DFT results

HSE06 + SOC run on As4 Sr5 (No. 64), p-type transport finished: S (300 K, doping 1e+18 cm⁻³) = 537 μV K⁻¹, S (300 K, doping 1e+19 cm⁻³) = 338 μV K⁻¹, S (300 K, doping 1e+20 cm⁻³) = 143 μV K⁻¹, S (300 K, doping 1e+21 cm⁻³) = 14 μV K⁻¹
HSE06 + SOC run on B1 Se3 Tl3 (No. 11), electron carriers finished: S (300 K, doping 1e+18 cm⁻³) = -460 μV K⁻¹, S (300 K, doping 1e+19 cm⁻³) = -272 μV K⁻¹, S (300 K, doping 1e+20 cm⁻³) = -118 μV K⁻¹, S (300 K, doping 1e+21 cm⁻³) = -27 μV K⁻¹
r2SCAN + SOC run on orthorhombic antiperovskite Ba3GeO, p-type transport (remark: The undoped crystal's own electrons and holes change the coefficient by 10 μV/K or more up to 10¹⁹ per cm³ at 600 K and up to 10²⁰ at 900 K, and the second set's often at heavier doping and lower temperature too. Those values hang on the gap, and on giving electrons and holes the same relaxation time. r2SCAN usually makes a gap too narrow. HSE06 gives these bands a gap of 0.57 eV) finished: S (300 K, doping 1e+18 cm⁻³) = 566 μV K⁻¹, S (300 K, doping 1e+19 cm⁻³) = 370 μV K⁻¹, S (300 K, doping 1e+20 cm⁻³) = 187 μV K⁻¹, S (300 K, doping 1e+21 cm⁻³) = 59 μV K⁻¹
HSE06 + SOC run on HfS2 (P63/mmc), holes finished: S (300 K, doping 1e+18 cm⁻³) = 583 μV K⁻¹, S (300 K, doping 1e+19 cm⁻³) = 390 μV K⁻¹, S (300 K, doping 1e+20 cm⁻³) = 217 μV K⁻¹, S (300 K, doping 1e+21 cm⁻³) = 59 μV K⁻¹
r2SCAN + SOC run on TlBSe3 (Cc), electrons (remark: The undoped crystal's own electrons and holes change the coefficient by 10 μV/K or more up to 10¹⁸ per cm³ at 900 K, and the second set's often at heavier doping and lower temperature too. Those values hang on the gap, and on giving electrons and holes the same relaxation time. r2SCAN usually makes a gap too narrow. HSE06 gives these bands a gap of 1.56 eV) finished: S (300 K, doping 1e+18 cm⁻³) = -432 μV K⁻¹, S (300 K, doping 1e+19 cm⁻³) = -243 μV K⁻¹, S (300 K, doping 1e+20 cm⁻³) = -93 μV K⁻¹, S (300 K, doping 1e+21 cm⁻³) = -35 μV K⁻¹
HSE06 + SOC run on strontium hydroxychloride (No. 186), p-type transport (remark: The holes are so heavy that they may hop rather than move in bands, which the calculation assumes) finished: S (300 K, doping 1e+18 cm⁻³) = 749 μV K⁻¹, S (300 K, doping 1e+19 cm⁻³) = 551 μV K⁻¹, S (300 K, doping 1e+20 cm⁻³) = 358 μV K⁻¹, S (300 K, doping 1e+21 cm⁻³) = 185 μV K⁻¹
r2SCAN + SOC run on beryllium hypophosphite (No. 92), p-type transport finished: S (300 K, doping 1e+18 cm⁻³) = 694 μV K⁻¹, S (300 K, doping 1e+19 cm⁻³) = 496 μV K⁻¹, S (300 K, doping 1e+20 cm⁻³) = 298 μV K⁻¹, S (300 K, doping 1e+21 cm⁻³) = 116 μV K⁻¹
r2SCAN + SOC run on B1 P1 Si2 (No. 122), p-type transport (remark: The undoped crystal's own electrons and holes change the coefficient by 10 μV/K or more up to 10¹⁸ per cm³ at 600 K and up to 10¹⁹ at 900 K, and the second set's often at heavier doping and lower temperature too. Those values hang on the gap, and on giving electrons and holes the same relaxation time. r2SCAN usually makes a gap too narrow. HSE06 gives these bands a gap of 0.93 eV) finished: S (300 K, doping 1e+18 cm⁻³) = 488 μV K⁻¹, S (300 K, doping 1e+19 cm⁻³) = 294 μV K⁻¹, S (300 K, doping 1e+20 cm⁻³) = 131 μV K⁻¹, S (300 K, doping 1e+21 cm⁻³) = 44 μV K⁻¹